First-principles data

AM05 run on HgCs2Po2 (C2/m) finished: reciprocal of the direction-averaged inverse hole effective mass = 0.546 m_0
DFT (LDA) run on PNO2F6 (C2/m) (remark: doubtful) finished: reciprocal of the direction-averaged inverse hole effective mass = 5.464 m_0
GLLB-SC run on InAl7As7P (Cm), at 8 GPa finished: reciprocal of the direction-averaged inverse hole effective mass = 0.343 m_0
DFT (r2SCAN) run on CdAg2SiS3Te (Cm), +1.6% (001) biaxial strain finished: reciprocal of the direction-averaged inverse hole effective mass = 0.783 m_0, ΔE vs. the undeformed cell = 1.924 meV/atom, direction-averaged in-plane stress σip (positive for tension) = 0.826 GPa
DFT (r2SCAN) run on 6H hexagonal perovskite Ta2SrBa3O9, +0.8% (0001) biaxial strain (remark: doubtful) finished: reciprocal of the direction-averaged inverse hole effective mass = 4.586 m_0
r2SCAN+D3(BJ) run on Si2H6Zn (P2_1/c) finished: reciprocal of the direction-averaged inverse hole effective mass = 1.381 m_0
DFT (r2SCAN) run on In2MgSiN4 (I-42m), +2.4% (001) biaxial strain finished: reciprocal of the direction-averaged inverse hole effective mass = 0.868 m_0, ΔE vs. the undeformed cell = 7.137 meV/atom, direction-averaged in-plane stress σip (positive for tension) = 3.682 GPa
SOGGA11 run on C10H12P2O4 (P-1), at 0.5 GPa finished: reciprocal of the direction-averaged inverse hole effective mass = 2.481 m_0
GLLB-SC run on ordered Zn1.5Cd0.5GaNO2 (P1), under uniaxial strain of +1.5% in the [100] direction finished: reciprocal of the direction-averaged inverse hole effective mass = 0.631 m_0
DFT (r2SCAN) run on Pb2Hg2MgTe5 (Imm2) finished: reciprocal of the direction-averaged inverse hole effective mass = 0.597 m_0
WC run on cubic perovskite BaSiO3 (remark: doubtful) finished: reciprocal of the direction-averaged inverse hole effective mass = 0.880 m_0
SOGGA run on C16H12N8Se2 (P-1), at 1.5 GPa (remark: doubtful) finished: reciprocal of the direction-averaged inverse hole effective mass = 2.920 m_0
DFT (LDA) run on C26H18N4Ni (Cmc2_1), P = 1.5 GPa finished: reciprocal of the direction-averaged inverse hole effective mass = 2.701 m_0
DFT-PBEsol run on M'-type TaLuO4, +1% (100) biaxial strain finished: reciprocal of the direction-averaged inverse hole effective mass = 1.691 m_0, ΔE vs. the undeformed cell = 1.613 meV/atom, direction-averaged in-plane stress σip (positive for tension) = 2.476 GPa
DFT (r2SCAN) run on CuAg2FrTe2 (C2/m) (remark: doubtful: it relaxed to a cell whose proportions differ from the given one's by over 8%) finished: reciprocal of the direction-averaged inverse hole effective mass = 0.554 m_0, Hill-averaged shear modulus GH = 6.11 GPa, aggregate Young's modulus Y (VRH) = 15.89 GPa, VRH Poisson's ratio = 0.300, longitudinal wave speed cL in a polycrystal = 1.991 km/s
DFT (r2SCAN) run on SnAl2S (I-42d) finished: reciprocal of the direction-averaged inverse hole effective mass = 1.181 m_0, Hill-averaged shear modulus GH = 29.74 GPa, aggregate Young's modulus Y (VRH) = 76.07 GPa, C11 = 79.80 GPa, C12 = 48.55 GPa
DFT (LDA) run on MgGa2SnO6 (R3) finished: reciprocal of the direction-averaged inverse hole effective mass = 1.629 m_0
r2SCAN+rVV10 run on Na6AsPS8 (Pm), +2% uniaxial deformation along [001], cell otherwise fixed (remark: doubtful) finished: reciprocal of the direction-averaged inverse hole effective mass = 4.847 m_0
r2SCAN+rVV10 run on SnGe6Se3Te4 (R3m) (remark: doubtful: the gap is so narrow that the bands may be inverted) finished: reciprocal of the direction-averaged inverse hole effective mass = 1.167 m_0
DFT (r2SCAN) run on tetragonal NbKO3, +1% (110) biaxial strain (remark: doubtful) finished: reciprocal of the direction-averaged inverse hole effective mass = 1.510 m_0
DFT (r2SCAN) run on ordered Si0.5Ge0.5 (P3m1) finished: reciprocal of the direction-averaged inverse hole effective mass = 0.193 m_0
WC run on TaSrNO2 (Pmc2_1), under uniaxial strain of -1% in the [010] direction finished: reciprocal of the direction-averaged inverse hole effective mass = 0.738 m_0
DFT (LDA) run on C12H8N2O4 (P-1) (remark: doubtful) finished: reciprocal of the direction-averaged inverse hole effective mass = 4.871 m_0
DFT (r2SCAN) run on ordered W0.25Mo0.75Se2 (P-6m2), -3% (0001) biaxial strain finished: reciprocal of the direction-averaged inverse hole effective mass = 0.720 m_0
GAM run on FrAg2CuSe2 (C2/m) finished: reciprocal of the direction-averaged inverse hole effective mass = 0.800 m_0, Hill-averaged shear modulus GH = 6.45 GPa, aggregate Young's modulus Y (VRH) = 16.47 GPa, VRH Poisson's ratio = 0.277, longitudinal wave speed cL in a polycrystal = 2.052 km/s
DFT-PBEsol run on ZnNaAsO4 (I-4) (remark: doubtful) finished: reciprocal of the direction-averaged inverse hole effective mass = 3.057 m_0
hybrid DFT (HSE06) run on Sr3Pb5O8 (I4mm) (remark: doubtful) finished: reciprocal of the direction-averaged inverse hole effective mass = 1.813 m_0
r2SCAN+rVV10 run on C6H6N2O2S (P-1) (remark: doubtful) finished: reciprocal of the direction-averaged inverse hole effective mass = 5.896 m_0
TASK run on AlSiO3 (P-31m), under uniaxial strain of -2% in the [1-100] direction finished: reciprocal of the direction-averaged inverse hole effective mass = 0.886 m_0
DFT (r2SCAN) run on Sc2GeSe4 (P1), P1 ordered phase, 61% dissimilar pairs finished: reciprocal of the direction-averaged inverse hole effective mass = 0.706 m_0, energy relative to the C2/m ordering = 4.182 meV/atom
optB86b-vdW run on ScAgSe2 (C2/m) finished: reciprocal of the direction-averaged inverse hole effective mass = 0.291 m_0
hybrid DFT (HSE06) run on Sc2TiVO6 (R3) (remark: not the ground state) finished: reciprocal of the direction-averaged inverse hole effective mass = 4.490 m_0, largest on-site spin moment = 2.223 μB